First-principles data

At the DFT (PBEsol) level, La2Mn2CGa2 (C2/m) shows a V/N of 18.4 A^3/atom.
At the hybrid DFT (HSE06) level, Na2LiBi3ZrS8 (C2/m) shows a V/N of 24.1 A^3/atom.
At the hybrid DFT (HSE06) level, MoWCo4Ni2 (Cmmm) (under biaxial strain of -2.4% in the (010) plane) shows a V/N of 11.0 A^3/atom.
At the DFT (PBEsol) level, Sc4Sb3Se (Cmmm) (under biaxial strain of -0.5% in the (001) plane) shows a V/N of 23.2 A^3/atom.